DFT results

Within B2GP-PLYP-D3(BJ)//ωB97X-D3(BJ), the gas-phase dissociative ionization e⁻ + Mo(NtBu)H2 → MoH2 + NtBu⁺ (rearranged) + 2 e⁻ (remark: not checked against measurements) is found to have an E_th (thermochemical, 0 K) of 10.80 eV.
the gas-phase reaction Ag(hfac)(CO) → Ag(hfac) + CO (hfac: hexafluoroacetylacetonato) was studied in a collision-limit estimate on PBE0-D3(BJ) (remark: not checked against measurements), where its maximum possible log10 k∞ at 200 °C, k∞ in s⁻¹ equals 5.8, its maximum possible log10 k∞ at 300 °C, k∞ in s⁻¹ equals 7.9 and its maximum possible log10 k∞ at 400 °C, k∞ in s⁻¹ equals 9.3.
Within CCSD(T)//ωB97X-D3(BJ), the gas-phase electron-impact dissociative ionization e + B2Cl4 → BCl2BCl⁺ + Cl + 2e (parent molecule: diboron tetrachloride) (remark: not checked against measurements) is found to have an E_th (thermochemical, 0 K) of 12.27 eV.
Within HSE06, carbon replacing aluminum (C_Al) in aluminum nitride (charge -2, spin 1/2, about Cs symmetry, nucleus: N with 4 Al at 1.83 to 1.89 Å, 2.75 Å from the atom with the most spin) (remark: this charge is never the stable one) is found to have a ¹⁴N isotropic hyperfine coupling constant of 7.42 MHz, a nitrogen-14 anisotropic hyperfine parameter (A∥ − a)/2 of 1.16 MHz, a ¹⁴N NQCC of -0.52 MHz, an asymmetry parameter of the electric-field-gradient (EFG) tensor of 0.83, a Voronoi spin population of the atom of 0.022 electrons and a N_s↑ − N_s↓ in the atom's PAW sphere of 0.003 electrons.
A Ga atom (neighbours O at 1.81, 1.83, 1.86 and 1.90 Å; nearest metal Zn at 2.93 Å; 3.64 Å from the defect) at interstitial H (charge +1; as a hydroxyl; nearest metals In at 2.6 Å, In at 2.7 Å, Ga at 3.0 Å, Ga at 3.0 Å and Zn at 3.4 Å) in amorphous InGaZnO4 (a-InGaZnO4) was studied in r²SCAN ΔSCF (remark: not checked against measurements; a learned potential made the glass; without the cell's charged background, about 0.2 eV higher per unit of positive charge), where its Ga 2p XPS binding energy shift vs. the mean over Ga atoms in the defect-free film equals -0.06 eV.
Within transition-state theory on r²SCAN+rVV10, MoCl5 adsorbed on a full inhibitor layer of benzaldehyde (bound by benzaldehyde → C7H5O* + ½ H2; 2.0 per nm²) on bare W(110) (1.48 nm² cell) (remark: not checked against measurements; with estimated vibrations) is found to have an activation energy of non-dissociative desorption at 400 °C (Arrhenius) of 2.31 eV, a base-10 logarithm of the Arrhenius A factor for non-dissociative desorption in s⁻¹ at 400 °C of 18.7, a log10 of the molecular desorption rate constant in s⁻¹ at 250 °C of -3.6, a log10 of the molecular desorption rate constant in s⁻¹ at 400 °C of 1.4 and a log10 of the molecular desorption rate constant in s⁻¹ at 550 °C of 4.5.
Within transition-state theory on rev-vdW-DF2//r²SCAN+rVV10, the reaction Ru(chd)(CO)3 → Ru(chd)(CO)3* (between the inhibitors; Ru(chd)(CO)3 = tricarbonyl(1,3-cyclohexadiene)ruthenium) at a full inhibitor layer of ethanol (bound by EtOH → C2H5O* + ½ H2; 5.7 per nm²), less one molecule per cell, on bare Ru(0001) (1.57 nm² cell, gas at 10 Pa) (remark: not checked against measurements; from a constrained structure, not a true saddle; the top may be a constrained point on the way into the layer; with estimated vibrations) is found to have a common logarithm of the forward reaction rate coefficient (per second, from the adsorbed state) at 250 °C of -0.6.
Cu diffusion along the Σ3 (112)[1-10] symmetric tilt grain boundary in fcc Al was studied in RPBE (remark: the same calculation in r2SCAN missed its lab check), where its substitutional copper energy relative to the most stable copper state there equals 0.00 eV, its energy difference between the substitutional Cu–vacancy pair on Al sites and the most stable state of Cu there equals 0.35 eV and its relative energy of the Cu interstitial or interstitialcy, referenced to the most stable Cu state there equals 0.08 eV.
the reaction CH3C(CH2)CH2* → tmm* + H* on Si-terminated tetragonal MoSi2(112) (tmm: trimethylenemethane) was studied in r²SCAN+rVV10//rev-vdW-DF2 (remark: the same calculation in rev-vdW-DF2 missed its lab check), where its activation energy from the adsorbed reactant equals 0.96 eV.
the bimolecular gas-phase insertion step SiCl2 + WOF4 → WO(SiCl2F)F3 was studied in r²SCAN-D4//ωB97X-D3(BJ) (remark: the same calculation in ωB97M-V missed its lab check on transition metals' reaction enthalpies), where its H(products) − H(reactants) at 298 K equals -150.8 kJ mol⁻¹.
The reaction In(CH3)3(g) → In(CH3)2* + CH3* (dissociative adsorption; In(CH3)2 goes to the P atom and CH3 to the In atom) at the two atoms of one dimer (bare In and bare P) on clean InP(001)-2×4 with mixed dimers (2.77 nm² cell) was studied in RPBE//r²SCAN+rVV10 (remark: not checked against measurements), where its reactant adsorption energy (negative if bound) equals -0.15 eV and its energy of the product relative to the separated reactants equals -0.66 eV.
Within TASK on r²SCAN geometries, InP:Cd (F-43m, [Cd] = 1.2×10²¹ cm⁻³, 6.25% of the In sublattice) (neutral dopants in a periodic supercell, lattice constants fixed at the undoped r2SCAN+rVV10 values, without SOC) (remark: not checked against measurements) is found to have an E_V − E_F of 0.259 eV and a depth of the Fermi level below the CBM of 2.055 eV.
diffusion of the interstitial H in bulk diamond-cubic Si (Q = -1) was studied in r²SCAN (remark: not checked against measurements; no finite-size charge correction), where its activation barrier for migration equals 0.42 eV.
Within HSE06 on r²SCAN+rVV10 geometries, Hf0.5Zr0.5O2 (polar orthorhombic Pca2₁) doped with Sr on 6.25% of the cation sublattice and charge-balanced by vacancies on 3.12% of O sites ((001) growth plane, 0% biaxial strain, disorder represented by a single quasi-random Hf15Zr15Sr2O62 supercell) (remark: not checked against measurements) is found to have a calculated band-gap energy (counting any defect levels) of 5.12 eV.
Within HSE06 ΔSCF on r²SCAN+rVV10 geometries, a surface O atom (bonded to H and Si, and to Ta of the adsorbate; donating an H bond to O; 0.2 Å below the adsorbate-free surface's top heavy atom) beside intact adsorbed TaCl5 on SiO2(101) (α-cristobalite, single SiOH: 4.9 nm⁻²) (adsorption density 0.61 nm⁻²) (remark: its lab check passed, but had no case like this) is found to have an O 1s core-level binding energy (CLBE, from the surface's pre-adsorption vacuum level, aligned to one measured peak) of 539.22 eV and an O 1s binding energy shift relative to the substrate peak of 1.27 eV.
the aqueous reaction of water with the SiGe model cluster Si(GeH3)2(OH)-GeH3 that breaks the Si–Ge bond (pure water, 3 explicit water molecules added, via the associative pathway) was studied in LC-ωPBE-D3(BJ)/SMD//B3LYP-D4 (remark: this method missed its lab check), where its relative Gibbs energy of the post-reaction complex (25 °C, separated reactants as zero) equals -54.9 kJ mol⁻¹.
An O atom (bonded to 2 Si at 1.60 to 1.61 Å with an angle of 162°; 6.0 Å into the amorphous SiO2 from the interface at the N face (000-1) of GaN) in a stack of SiO2 on the polar faces of GaN was studied in HSE06 ΔSCF (remark: atoms' shifts narrowly missed their lab check; one small model of the interface), where its core-level shift (CLS) of O 1s from its mean binding energy at interior sites of the amorphous SiO2 equals -0.04 eV.
MoF2* dissociation to MoF* + F* on I/Mo(110) with 6.2 I atoms/nm² (surface cell area 1.12 nm²) was studied in r²SCAN+rVV10//rev-vdW-DF2 (remark: this method puts whole depositions too far uphill), where its reaction energy E_rxn, non-interacting separate adsorbates equals -0.14 eV.
Within HSE06 on r²SCAN geometries, a Ga atom (neighbours O at 1.82, 1.87, 1.92 and 1.98 Å; nearest metal Ga at 2.84 Å; 1.67 Å from the defect) at an O vacancy (charge +1; the missing O was bonded to 3 Ga; nearest metals Ga at 1.7 Å, Ga at 1.7 Å, Ga at 1.9 Å, Ga at 3.2 Å and Zn at 3.3 Å) in amorphous Ga-Zn-O with Ga:Zn = 5:1 (remark: not checked against measurements; a learned potential made the glass; this method's Ga and In couplings were 30 to 70% too small in two measured radicals; the isotropic part lacks core polarization; this form is never the stable one in HSE06) is found to have an isotropic ⁶⁹Ga hyperfine interaction A_iso of 590 MHz, a ⁶⁹Ga principal HFCC (smallest in magnitude) of 562 MHz, a gallium-69 principal hyperfine parameter A of intermediate magnitude of 564 MHz and a largest-magnitude principal value of the ⁶⁹Ga hyperfine tensor of 644 MHz.
orthorhombic Pca2_1 Hf0.5Zr0.5O2:Al (6.25% of cation sites) with compensating vacancies on 1.56% and additional uncompensated vacancies on 3.12% of the O sites (stress-free, one Hf15Zr15Al2O61 SQS, homogeneous ferroelectric reversal along the tetragonal-mediated path) was studied in PBEsol (remark: not checked against measurements), where its polarisation switching barrier equals 64.7 meV per formula unit, its end-point energy difference of the switching path (final minus initial) at fixed dopant arrangement equals 54.8 meV per formula unit and its ½ΔP on switching, c-axis component equals 51.9 μC cm⁻².
gaseous Ru(dmbd)(CO)2 (name: dicarbonyl(2,3-dimethylbutadiene)ruthenium) was studied in r²SCAN-D4//ωB97X-D3(BJ) (remark: not checked against measurements), where its first vertical ionization energy equals 7.85 eV, its IE_ad equals 6.98 eV, its EA_v equals 0.99 eV, its EA (adiabatic) equals 1.36 eV and its negative-ion vertical detachment energy equals 1.55 eV.
Within CCSD(T)//ωB97X-D3(BJ), dissociative electron attachment to gas-phase SiHBr3 yielding H⁻ and SiBr3 (remark: not checked against measurements) is found to have an E_th (thermochemical, 0 K) of 3.04 eV.
Within r²SCAN+rVV10//rev-vdW-DF2, the reaction CH3C(CH3)O* + O* → CH3C(CH2)O* + OH* on Cu(111) (remark: not checked against measurements) is found to have a reaction energy E_rxn, non-interacting separate adsorbates of -0.54 eV.
Within r²SCAN+rVV10//rev-vdW-DF2, the AlI2 + CoCl2 → AlClI2 + CoCl reaction with all species adsorbed on Al/Co-terminated CoAl(110) (remark: the same calculation in rev-vdW-DF2 missed its lab check; a bond is so stretched that an adsorbate may be little more than its pieces; the energy of spin polarization is rev-vdW-DF2's; close to its periodic image, so may depend on the cell's size; may be too high, as its change with spin is borrowed; only an estimate, as no saddle converged; the slab's lower magnetic state isn't used; further bonds break past the saddle) is found to have an activation barrier from reactants adsorbed at infinite separation of 0.00 eV.